Simulation summary

With HSE06 + transition-state theory with r2SCAN prefactors, we obtain for oxygen vacancy, low-density amorphous InGaZnO4, 5.53 g/cc (168-atom supercell, sample 2) (remark: a learned potential made the glass; not checked against measurements) an Ea(D) of the defect (q = +2, 100–400 °C) of 1.53 eV and a log10 of the frequency factor D0 for diffusion in cm²/s, charge +2, 100–400 °C of -2.5.